DFT results

| compound | space group | system | method | result |
|---|---|---|---|---|
| orthorhombic trifluoroarsine | Pna21, #33 | at 4.5 GPa | PET-MAD-S 1.6+D3(BJ) (machine-learned potential) | mean atomic volume 12.8 Å³ per atom |
| Ag3Au3H4F2 | Cm | - | r2SCAN | average high-frequency dielectric constant 9.654; polarization-averaged long-wavelength refractive index 3.107 |
| rhombohedral AgBaSrZn | R3m, #160 | - | PBEsol | lowest optical phonon frequency at Γ (imaginary shown as negative) 55.68 cm⁻¹; ρph(300 K) in the ab plane 29.71 μΩ cm; c-axis ρe-ph at room temperature 38.82 μΩ cm; dimensionless electron–phonon coupling λel-ph 0.332; electron mean free path at room temperature 6.459 nm |
| MoCoRh5Pb | Pmmm | - | HSE06 | mean atomic volume 14.2 Å³ per atom |